According to LDA, a 4-layer stack of BN in Ab Ba Ab Ba stacking (stacking order: bottom → top, anions: uppercase) (remark: not checked against measurements) has a lattice constant a (taken from the isolated layer and kept fixed) of 2.489 Å, an electrostatic potential step Δφ across the slab (vacuum above minus below) of 0.0 mV and an out-of-plane 2D polarization (positive upward) of 0.000 pC/m.
At the optB86b-vdW level, bilayer WSe2 (0° twist, sliding from AbA BcB to AbA CaC) (anion sites in capitals, lowest plane first, at a biaxial strain of +1%) (remark: not checked against measurements) shows an a (fixed at the monolayer value for the given strain) of 3.330 Å, a change in the vacuum-to-vacuum electric potential difference, top minus bottom of 109.0 mV, a magnitude of ΔP_2D/2 on switching (out-of-plane dipole per unit area) of 0.483 pC/m, a 2D stiffness coefficient C11 of a single layer of 116.6 N/m and a 2D stiffness coefficient C12 of a single layer of 21.5 N/m.
At the r2SCAN+rVV10 level, an α-In2Se3 bilayer with inward-facing fourfold-coordinated sides along the AcBbA BcCaB → AcBbA CaAbC sliding path (anion sites in capitals, lowest plane first, at a biaxial strain of +2%) (remark: not checked against measurements; a layer's own planes slip at some shifts, so it may keep its form only by symmetry) shows an a (fixed at the monolayer value for the given strain) of 4.108 Å, a change in the vacuum-to-vacuum electric potential difference, top minus bottom of -20.1 mV, a magnitude of ΔP_2D/2 on switching (out-of-plane dipole per unit area) of 0.089 pC/m, a binding energy per area between adjacent layers of 15.03 meV Å⁻² and a theoretical shear strength for interlayer slip of 338 MPa.
According to LDA, a MoS2/WS2/MoS2 trilayer with AbA BcB CaC stacking (bottom to top) (bottom-up stacking notation, uppercase anions, strained into a commensurate 1×1 cell) (remark: not checked against measurements) has a lattice parameter a of 3.124 Å, an electrostatic potential step Δφ across the slab (vacuum above minus below) of -161.7 mV and an out-of-plane 2D polarization (positive upward) of -1.432 pC/m.
At the LDA level, multilayer MoS2 with 4 layers in an AbA–CaC–BcB–CbC arrangement (stacking order: bottom → top, anions: uppercase) (remark: not checked against measurements) shows a lattice constant a (taken from the isolated layer and kept fixed) of 3.120 Å, an electrostatic potential step Δφ across the slab (vacuum above minus below) of 166.7 mV and an out-of-plane 2D polarization (positive upward) of 1.476 pC/m.
According to LDA, a vdW trilayer of WSe2 (AbA, bottom), MoSe2 (CaC, middle) and WSe2 (AcA, top) (bottom-up stacking notation, uppercase anions, strained into a commensurate 1×1 cell) (remark: not checked against measurements) has a lattice parameter a of 3.250 Å, an electrostatic potential step Δφ across the slab (vacuum above minus below) of 67.0 mV and an out-of-plane 2D polarization (positive upward) of 0.593 pC/m.
At the LDA level, a 4-layer stack of InSe in AbbA BccB CbbC BaaB stacking (sites lettered from the bottom, anions in capitals) (remark: not checked against measurements) shows a lattice constant a (taken from the isolated layer and kept fixed) of 3.951 Å, an electrostatic potential step Δφ across the slab (vacuum above minus below) of -23.0 mV and an out-of-plane 2D polarization (positive upward) of -0.204 pC/m.
At the optB86b-vdW level, a stack of α-In2Se3-type In2S3 (fourfold side down), α-In2Se3-type In2S3 (fourfold side up) and α-In2Se3-type In2S3 (fourfold side up) (bottom to top) in AbBcA BaCcB CbAaC stacking (sites lettered from the bottom, anions in capitals) (remark: not checked against measurements) shows a lattice constant a (taken from the isolated layer and kept fixed) of 3.882 Å.
At the rev-vdW-DF2 level, the AbA/CaC/AcA/CaC polytype of 4-layer MoSe2 (stacking order: bottom → top, anions: uppercase) (remark: not checked against measurements) shows a lattice constant a (taken from the isolated layer and kept fixed) of 3.294 Å, an areal binding energy per interlayer interface of 22.86 meV Å⁻², an electrostatic potential step Δφ across the slab (vacuum above minus below) of 54.7 mV and an out-of-plane 2D polarization (positive upward) of 0.484 pC/m.
At the rev-vdW-DF2 level, a 4-layer WS2 homostructure with AbA CaC AbA BaB interlayer registry (stacking order: bottom → top, anions: uppercase) (remark: not checked against measurements) shows a lattice constant a (taken from the isolated layer and kept fixed) of 3.170 Å, an areal binding energy per interlayer interface of 22.61 meV Å⁻², an electrostatic potential step Δφ across the slab (vacuum above minus below) of -0.2 mV and an out-of-plane 2D polarization (positive upward) of -0.002 pC/m.
According to rev-vdW-DF2, a stack of α-In2Se3-type Ga2Se3 (fourfold side down), α-In2Se3-type Ga2Se3 (fourfold side up) and α-In2Se3-type Ga2Se3 (fourfold side down) (bottom to top) in AbBcA BaCcB CaAbC stacking (stacking order: bottom → top, anions: uppercase) (remark: not checked against measurements) has a lattice constant a (taken from the isolated layer and kept fixed) of 3.808 Å, an areal binding energy per interlayer interface of 16.70 meV Å⁻², an electrostatic potential step Δφ across the slab (vacuum above minus below) of -1074.0 mV and an out-of-plane 2D polarization (positive upward) of -9.509 pC/m.
According to r2SCAN+rVV10, an antiparallel heterobilayer of PtSe2 on SnS2 undergoing interlayer sliding from AbC AcB to AbC BaC (bottom-up stacking notation, uppercase anions, strained into a commensurate 1×1 cell) (remark: not checked against measurements) has a lattice parameter a of 3.671 Å, a biaxial strain in the SnS2 layer of 0.45 %, a biaxial strain in the PtSe2 layer of -0.43 %, a change in the vacuum-to-vacuum electric potential difference, top minus bottom of -165.2 mV, a magnitude of ΔP_2D/2 on switching (out-of-plane dipole per unit area) of 0.731 pC/m and an interlayer binding energy (in AbC AcB stacking) of 17.18 meV/Å².
At the optB86b-vdW level, a bilayer of MoSSe (S-Mo-Se from the bottom) on WSe2 sliding from AbA BaB to AbA CbC stacking (sites lettered from the bottom, anions in capitals, strained to a common lattice) (remark: not checked against measurements) shows a lattice parameter a of 3.260 Å, a change in the vacuum-to-vacuum electric potential difference, top minus bottom of -18.9 mV and a magnitude of ΔP_2D/2 on switching (out-of-plane dipole per unit area) of 0.083 pC/m.
According to r2SCAN+rVV10, a stack of two antiparallel SnSe2 monolayers slipping from the AbC AcB to the AbC BaC stacking sequence (under a normal load of 4 GPa, stacking sequence read from the bottom, uppercase = anion) (remark: not checked against measurements) has a lattice constant a (taken from the isolated layer and kept fixed) of 3.816 Å, a change in the vacuum-to-vacuum electric potential difference, top minus bottom of -100.5 mV, a magnitude of ΔP_2D/2 on switching (out-of-plane dipole per unit area) of 0.445 pC/m, an E_barrier for interlayer sliding of 61.06 meV per unit cell, a barrier height per unit area along the sliding path of 4.843 meV Å⁻² and a theoretical shear strength for interlayer slip of 1089 MPa.
At the LDA level, an antiparallel bilayer of HfS2 on GaS sliding from AbbA BaC to AbbA CbA stacking (bottom-up stacking notation, uppercase anions, strained into a commensurate 1×1 cell) (remark: not checked against measurements) shows a lattice parameter a of 3.547 Å, a change in the vacuum-to-vacuum electric potential difference, top minus bottom of -32.9 mV, a magnitude of ΔP_2D/2 on switching (out-of-plane dipole per unit area) of 0.146 pC/m, a sliding barrier (out of AbbA CbA stacking) of 25.49 meV per unit cell, a sliding barrier per area (out of AbbA CbA stacking) of 2.339 meV/Å² and a sliding barrier (out of AbbA BaC stacking) of 4.90 meV per unit cell.
According to rev-vdW-DF2, a 4-layer stack of H-MoTe2 in AbA CaC AbA BaB stacking (stacking order: bottom → top, anions: uppercase) (remark: not checked against measurements) has a lattice constant a (taken from the isolated layer and kept fixed) of 3.523 Å, an areal binding energy per interlayer interface of 23.20 meV Å⁻², an electrostatic potential step Δφ across the slab (vacuum above minus below) of -0.3 mV and an out-of-plane 2D polarization (positive upward) of -0.003 pC/m.